Simulation summary

Within DFT-r2SCAN, low-density a-InGaZnO4 containing one V_O, ρ = 5.24 g cm⁻³ (remark: a learned potential made the glass; probably too shallow; leaves out levels buried in the valence band) is found to have a σ(occupied KS defect level) over sites, q = 0 of 0.21 eV.
Within DFT-r2SCAN, an O vacancy in amorphous In-Zn oxide (In:Zn = 1:5) (remark: a learned potential made the glass; probably too shallow; leaves out levels buried in the valence band; some of its traps are shallow in r2SCAN, and may ionise in a larger cell) is found to have a σ(occupied KS defect level) over sites, q = 0 of 0.27 eV.
Within DFT-HSE06, H_i in amorphous Ga2O3 (remark: a learned potential made the glass; not checked against measurements; leaves out levels buried in the valence band; some of its traps are shallow in r2SCAN, and may ionise in a larger cell) is found to have a standard deviation over sites of the filled Kohn-Sham defect level (charge -1, as a hydroxyl beside two trapped electrons) of 0.51 eV.
an O vacancy in amorphous Ga-Zn oxide (Ga:Zn = 1:5) was studied in HSE06 (relaxed in HSE06) (remark: a learned potential made the glass; probably too shallow; leaves out levels buried in the valence band), where its σ(occupied KS defect level) over sites, q = 0 equals 0.34 eV.